Simulation summary

Ta3Mo5 (I4/mmm); r²SCAN; density of states N(E) averaged over approximately E_F ± 0.2 eV: 0.499 states/eV per atom
LaRuZn, (10-10)-oriented film, ~12 Å thick, indexed on the ordered crystal's axes, outermost La replaced by Nd; r²SCAN; density of states N(E) averaged over approximately E_F ± 0.2 eV: 0.581 states/eV per atom; spin polarization near the Fermi level: 10.06 %; maximum site-projected spin moment: 3.103 μ_B
MgSnO2 (Ama2); PBEsol; average volume per atom: 16.7 Å³ per atom
Hf3TiP4, (11-20) film, about 7 Å thick, with As for the outermost P; HSEsol; calculated band gap: 0.00 eV